{"formula": "MoP", "sg": "P-6m2", "case": "Co migration by the vacancy mechanism, on P's site, paired with a vacancy of P, rich limits set by the pure elements or spontaneous vacancies, ignoring other compounds", "xc": "PBEsol on r2SCAN geometries", "remark": "the same calculation in r2SCAN missed its lab check; an upper bound; diffusion in real samples may be far faster", "diffusion activation energy at the equilibrium vacancy concentration under Mo-rich conditions [eV]": 3.51, "diffusion activation energy at the equilibrium vacancy concentration under P-rich conditions [eV]": 5.03}
{"formula": "cubic nickel monoaluminide", "sg": "Pm-3m, #221", "case": "molybdenum diffusing by the vacancy mechanism, substitutional on the Al site, paired with an Al vacancy, chemical potentials limited by the elemental phases or spontaneous vacancy formation, competing compounds neglected", "xc": "optB86b-vdW on r2SCAN geometries", "remark": "the same calculation in r2SCAN missed its lab check; diffusion in real samples may be far faster", "diffusion activation energy at the equilibrium vacancy concentration under Ni-rich conditions [eV]": 2.65, "diffusion activation energy at the equilibrium vacancy concentration under Al-rich conditions [eV]": 3.72}
{"formula": "tetragonal Nb4N3", "sg": "I4/mmm, #139", "case": "cobalt diffusing by the vacancy mechanism, substitutional on the Nb site, paired with a Nb vacancy, chemical potentials limited by the elemental phases or spontaneous vacancy formation, competing compounds neglected", "xc": "RPBE on r2SCAN geometries", "remark": "the same calculation in r2SCAN missed its lab check; a lower path may be missing; diffusion in real samples may be far faster", "diffusion activation energy at the equilibrium vacancy concentration under Nb-rich conditions [eV]": 4.23, "diffusion activation energy at the equilibrium vacancy concentration under N-rich conditions [eV]": 2.86}
{"formula": "TiN", "sg": "Fm-3m", "case": "Mn migration by the vacancy mechanism, on N's site, paired with a vacancy of N, rich limits set by the pure elements or spontaneous vacancies, ignoring other compounds", "xc": "optB86b-vdW on r2SCAN geometries", "remark": "the same calculation in r2SCAN missed its lab check; diffusion in real samples may be far faster", "diffusion activation energy at the equilibrium vacancy concentration under Ti-rich conditions [eV]": 2.19, "diffusion activation energy at the equilibrium vacancy concentration under N-rich conditions [eV]": 4.71}
{"formula": "HfN", "sg": "Fm-3m", "case": "Hf migration by the vacancy mechanism, self-diffusion, rich limits set by the pure elements or spontaneous vacancies, ignoring other compounds", "xc": "RPBE on r2SCAN geometries", "remark": "the same calculation in r2SCAN missed its lab check; diffusion in real samples may be far faster", "diffusion activation energy at the equilibrium vacancy concentration under Hf-rich conditions [eV]": 5.19, "diffusion activation energy at the equilibrium vacancy concentration under N-rich conditions [eV]": 4.42}
{"formula": "trigonal ditungsten carbide", "sg": "P-31m, #162", "case": "cobalt diffusing by the vacancy mechanism, substitutional on the W site, paired with a W vacancy, chemical potentials limited by the elemental phases or spontaneous vacancy formation, competing compounds neglected", "xc": "RPBE on r2SCAN geometries", "remark": "the same calculation in r2SCAN missed its lab check; a lower path may be missing; diffusion in real samples may be far faster", "diffusion activation energy at the equilibrium vacancy concentration under W-rich conditions [eV]": 3.78, "diffusion activation energy at the equilibrium vacancy concentration under C-rich conditions [eV]": 3.73}
{"formula": "tetragonal titanium trialuminide", "sg": "I4/mmm, #139", "case": "platinum diffusing by the vacancy mechanism, substitutional on the Al site, paired with an Al vacancy, chemical potentials limited by the elemental phases or spontaneous vacancy formation, competing compounds neglected", "xc": "optB86b-vdW on r2SCAN geometries", "remark": "the same calculation in r2SCAN missed its lab check; an upper bound; diffusion in real samples may be far faster", "diffusion activation energy at the equilibrium vacancy concentration under Ti-rich conditions [eV]": 2.91, "diffusion activation energy at the equilibrium vacancy concentration under Al-rich conditions [eV]": 3.45}
{"formula": "ZrC", "sg": "Fm-3m", "case": "Cu migration by the vacancy mechanism, on Zr's site, paired with a vacancy of Zr, rich limits set by the pure elements or spontaneous vacancies, ignoring other compounds", "xc": "optB86b-vdW on r2SCAN geometries", "remark": "the same calculation in r2SCAN missed its lab check; a lower path may be missing; diffusion in real samples may be far faster", "diffusion activation energy at the equilibrium vacancy concentration under Zr-rich conditions [eV]": 8.53, "diffusion activation energy at the equilibrium vacancy concentration under C-rich conditions [eV]": 7.35}
{"formula": "hexagonal niobium nitride", "sg": "P-6m2, #187", "case": "molybdenum diffusing by the vacancy mechanism, substitutional on the Nb site, paired with a Nb vacancy, chemical potentials limited by the elemental phases or spontaneous vacancy formation, competing compounds neglected", "xc": "DFT (r2SCAN)", "remark": "this method missed its lab check; diffusion in real samples may be far faster", "diffusion activation energy at the equilibrium vacancy concentration under Nb-rich conditions [eV]": 6.86, "diffusion activation energy at the equilibrium vacancy concentration under N-rich conditions [eV]": 4.20}
{"formula": "cubic hafnium carbide", "sg": "Fm-3m, #225", "case": "copper diffusing by the vacancy mechanism, substitutional on the C site, paired with a C vacancy, chemical potentials limited by the elemental phases or spontaneous vacancy formation, competing compounds neglected", "xc": "optB86b-vdW on r2SCAN geometries", "remark": "the same calculation in r2SCAN missed its lab check; diffusion in real samples may be far faster", "diffusion activation energy at the equilibrium vacancy concentration under Hf-rich conditions [eV]": 3.31, "diffusion activation energy at the equilibrium vacancy concentration under C-rich conditions [eV]": 4.73}
{"formula": "cubic tantalum", "sg": "Im-3m, #229", "case": "titanium diffusing by the vacancy mechanism, Ta-site substitutional–vacancy pair, vacancy also on the Ta site", "xc": "RPBE on r2SCAN geometries", "remark": "the same calculation in r2SCAN missed its lab check on differences between solutes", "activation energy of diffusion with equilibrium vacancies [eV]": 3.51, "diffusion activation energy at constant vacancy concentration [eV]": 0.56}
{"formula": "cubic zirconium nitride", "sg": "Fm-3m, #225", "case": "cobalt diffusing by the vacancy mechanism, substitutional on the Zr site, paired with a Zr vacancy, chemical potentials limited by the elemental phases or spontaneous vacancy formation, competing compounds neglected", "xc": "DFT (r2SCAN)", "remark": "this method missed its lab check; diffusion in real samples may be far faster", "diffusion activation energy at the equilibrium vacancy concentration under Zr-rich conditions [eV]": 5.25, "diffusion activation energy at the equilibrium vacancy concentration under N-rich conditions [eV]": 3.03}
{"formula": "cubic titanium carbide", "sg": "Fm-3m, #225", "case": "ruthenium diffusing by the vacancy mechanism, substitutional on the Ti site, paired with a Ti vacancy, chemical potentials limited by the elemental phases or spontaneous vacancy formation, competing compounds neglected", "xc": "DFT (r2SCAN)", "remark": "this method missed its lab check; an upper bound; a lower path may be missing; diffusion in real samples may be far faster", "diffusion activation energy at the equilibrium vacancy concentration under Ti-rich conditions [eV]": 9.62, "diffusion activation energy at the equilibrium vacancy concentration under C-rich conditions [eV]": 8.82}
{"formula": "Mo", "sg": "Im-3m", "case": "Hf migration by the vacancy mechanism, on Mo's site, paired with a vacancy of Mo", "xc": "DFT (r2SCAN)", "remark": "this method missed its lab check on differences between solutes", "activation energy of diffusion with equilibrium vacancies [eV]": 4.44, "diffusion activation energy at constant vacancy concentration [eV]": 1.33}
{"formula": "tetragonal dititanium nitride", "sg": "P4_2/mnm, #136", "case": "copper diffusing by the vacancy mechanism, substitutional on the Ti site, paired with a Ti vacancy, chemical potentials limited by the elemental phases or spontaneous vacancy formation, competing compounds neglected", "xc": "RPBE on r2SCAN geometries", "remark": "the same calculation in r2SCAN missed its lab check; diffusion in real samples may be far faster", "diffusion activation energy at the equilibrium vacancy concentration under Ti-rich conditions [eV]": 5.26, "diffusion activation energy at the equilibrium vacancy concentration under N-rich conditions [eV]": 3.48}
{"formula": "tetragonal copper dialuminide", "sg": "I4/mcm, #140", "case": "iron diffusing by the vacancy mechanism, substitutional on the Al site, paired with an Al vacancy, chemical potentials limited by the elemental phases or spontaneous vacancy formation, competing compounds neglected", "xc": "PBEsol on r2SCAN geometries", "remark": "the same calculation in r2SCAN missed its lab check; an upper bound; a lower path may be missing; diffusion in real samples may be far faster", "diffusion activation energy at the equilibrium vacancy concentration under Cu-rich conditions [eV]": 2.02, "diffusion activation energy at the equilibrium vacancy concentration under Al-rich conditions [eV]": 2.28}
{"formula": "cubic iridium", "sg": "Fm-3m, #225", "case": "ruthenium diffusing by the vacancy mechanism, Ir-site substitutional–vacancy pair, vacancy also on the Ir site", "xc": "PBEsol on r2SCAN geometries", "remark": "the same calculation in r2SCAN missed its lab check on differences between solutes", "activation energy of diffusion with equilibrium vacancies [eV]": 4.81, "diffusion activation energy at constant vacancy concentration [eV]": 2.97}
{"formula": "orthorhombic titanium disilicide", "sg": "Fddd, #70", "case": "gold diffusing by the vacancy mechanism, at a Si lattice site with a paired Si vacancy, cell axes ordered a < b < c, rich limits bounded by the pure elements or by spontaneously forming vacancies, no competing compounds included", "xc": "PBEsol on r2SCAN geometries", "remark": "the same calculation in r2SCAN missed its lab check; diffusion in real samples may be far faster", "diffusion activation energy at the equilibrium vacancy concentration under Ti-rich conditions [eV]": 2.36, "diffusion activation energy at the equilibrium vacancy concentration under Si-rich conditions [eV]": 3.36}
{"formula": "cubic rhodium metal", "sg": "Fm-3m, #225", "case": "iridium diffusing by the vacancy mechanism, Rh-site substitutional–vacancy pair, vacancy also on the Rh site", "xc": "PBEsol on r2SCAN geometries", "remark": "the same calculation in r2SCAN missed its lab check on differences between solutes", "activation energy of diffusion with equilibrium vacancies [eV]": 4.61, "diffusion activation energy at constant vacancy concentration [eV]": 2.44}
{"formula": "trigonal ditantalum nitride", "sg": "P-31m, #162", "case": "silicon diffusing by the vacancy mechanism, substitutional on the Ta site, paired with a Ta vacancy, chemical potentials limited by the elemental phases or spontaneous vacancy formation, competing compounds neglected", "xc": "PBEsol on r2SCAN geometries", "remark": "the same calculation in r2SCAN missed its lab check; diffusion in real samples may be far faster", "diffusion activation energy at the equilibrium vacancy concentration under Ta-rich conditions [eV]": 5.31, "diffusion activation energy at the equilibrium vacancy concentration under N-rich conditions [eV]": 3.72}
{"formula": "cubic ruthenium aluminide", "sg": "Pm-3m, #221", "case": "titanium diffusing by the vacancy mechanism, substitutional on the Al site, paired with an Al vacancy, chemical potentials limited by the elemental phases or spontaneous vacancy formation, competing compounds neglected", "xc": "RPBE on r2SCAN geometries", "remark": "the same calculation in r2SCAN missed its lab check; the vacancy wasn't relaxed in its final electronic state; diffusion in real samples may be far faster", "diffusion activation energy at the equilibrium vacancy concentration under Ru-rich conditions [eV]": 5.39, "diffusion activation energy at the equilibrium vacancy concentration under Al-rich conditions [eV]": 6.66}
{"formula": "tetragonal TiTaN2", "sg": "I4_1/amd, #141", "case": "aluminum diffusing by the vacancy mechanism, ordered compound, not a random alloy, X_N–V_N pair (X = migrating atom)", "xc": "DFT (r2SCAN)", "remark": "this method missed its lab check; diffusion in real samples may be far faster", "Ea for diffusion, equilibrium cv, vs. N2 [eV]": 3.02}
{"formula": "hexagonal ruthenium", "sg": "P6_3/mmc, #194", "case": "molybdenum diffusing by the vacancy mechanism, Ru-site substitutional–vacancy pair, vacancy also on the Ru site", "xc": "optB86b-vdW on r2SCAN geometries", "remark": "the same calculation in r2SCAN missed its lab check on differences between solutes", "activation energy of diffusion with equilibrium vacancies [eV]": 5.18, "diffusion activation energy at constant vacancy concentration [eV]": 2.25}
{"formula": "TaC", "sg": "Fm-3m", "case": "Cu migration by the vacancy mechanism, on Ta's site, paired with a vacancy of Ta, rich limits set by the pure elements or spontaneous vacancies, ignoring other compounds", "xc": "PBEsol on r2SCAN geometries", "remark": "the same calculation in r2SCAN missed its lab check; diffusion in real samples may be far faster", "diffusion activation energy at the equilibrium vacancy concentration under Ta-rich conditions [eV]": 7.63, "diffusion activation energy at the equilibrium vacancy concentration under C-rich conditions [eV]": 7.20}
{"formula": "cubic scandium trialuminide", "sg": "Pm-3m, #221", "case": "cobalt diffusing by the vacancy mechanism, substitutional on the Al site, paired with an Al vacancy, chemical potentials limited by the elemental phases or spontaneous vacancy formation, competing compounds neglected", "xc": "DFT (r2SCAN)", "remark": "this method missed its lab check; diffusion in real samples may be far faster", "diffusion activation energy at the equilibrium vacancy concentration under Al-rich conditions [eV]": 2.94, "diffusion activation energy at the equilibrium vacancy concentration under Sc-rich conditions [eV]": 2.28}
{"formula": "tetragonal Ti2CN", "sg": "I4_1/amd, #141", "case": "vacancy-mediated titanium self-diffusion, alloy with ordered site occupancy, migration of one of its own elements", "xc": "PBEsol on r2SCAN geometries", "remark": "the same calculation in r2SCAN missed its lab check; diffusion in real samples may be far faster", "activation energy of diffusion with equilibrium vacancies, referenced to bulk Ti [eV]": 10.70}
{"formula": "hexagonal zirconium diboride", "sg": "P6/mmm, #191", "case": "molybdenum diffusing by the vacancy mechanism, substitutional on the Zr site, paired with a Zr vacancy, chemical potentials limited by the elemental phases or spontaneous vacancy formation, competing compounds neglected", "xc": "DFT (r2SCAN)", "remark": "this method missed its lab check; may not be converged with the cell's size; diffusion in real samples may be far faster", "diffusion activation energy at the equilibrium vacancy concentration under Zr-rich conditions [eV]": 10.95, "diffusion activation energy at the equilibrium vacancy concentration under B-rich conditions [eV]": 7.75}
{"formula": "Ta2C", "sg": "P-3m1", "case": "Si migration by the vacancy mechanism, on Ta's site, paired with a vacancy of Ta, rich limits set by the pure elements or spontaneous vacancies, ignoring other compounds", "xc": "RPBE on r2SCAN geometries", "remark": "the same calculation in r2SCAN missed its lab check; diffusion in real samples may be far faster", "diffusion activation energy at the equilibrium vacancy concentration under Ta-rich conditions [eV]": 7.66, "diffusion activation energy at the equilibrium vacancy concentration under C-rich conditions [eV]": 6.67}
{"formula": "NiSi", "sg": "Pnma", "case": "Sn migration by the vacancy mechanism, on Si's site, paired with a vacancy of Si, axes b < a < c, rich limits set by the pure elements or spontaneous vacancies, ignoring other compounds", "xc": "RPBE on r2SCAN geometries", "remark": "the same calculation in r2SCAN missed its lab check; an upper bound; diffusion in real samples may be far faster", "diffusion activation energy at the equilibrium vacancy concentration under Ni-rich conditions [eV]": 1.62, "diffusion activation energy at the equilibrium vacancy concentration under Si-rich conditions [eV]": 2.55}
{"formula": "orthorhombic dimolybdenum carbide", "sg": "Pbcn, #60", "case": "cobalt diffusing by the vacancy mechanism, Mo-site substitution plus Mo vacancy, a < c < b cell convention, element-rich limits at the elemental phases or spontaneous vacancy onset, ignoring other compounds", "xc": "PBEsol on r2SCAN geometries", "remark": "the same calculation in r2SCAN missed its lab check; a lower path may be missing; diffusion in real samples may be far faster", "diffusion activation energy at the equilibrium vacancy concentration under Mo-rich conditions [eV]": 5.17, "diffusion activation energy at the equilibrium vacancy concentration under C-rich conditions [eV]": 4.87}
{"formula": "hexagonal rhenium", "sg": "P6_3/mmc, #194", "case": "silicon diffusing by the vacancy mechanism, Re-site substitutional–vacancy pair, vacancy also on the Re site", "xc": "PBEsol on r2SCAN geometries", "remark": "the same calculation in r2SCAN missed its lab check on differences between solutes", "activation energy of diffusion with equilibrium vacancies [eV]": 4.75, "diffusion activation energy at constant vacancy concentration [eV]": 1.25}
{"formula": "CoSi2", "sg": "Fm-3m", "case": "Al migration by the vacancy mechanism, on Si's site, paired with a vacancy of Si, rich limits set by the pure elements or spontaneous vacancies, ignoring other compounds", "xc": "PBEsol on r2SCAN geometries", "remark": "the same calculation in r2SCAN missed its lab check; a structure wasn't relaxed in its final electronic state; a saddle isn't fully relaxed; an upper bound; diffusion in real samples may be far faster", "diffusion activation energy at the equilibrium vacancy concentration under Co-rich conditions [eV]": 3.36, "diffusion activation energy at the equilibrium vacancy concentration under Si-rich conditions [eV]": 4.22}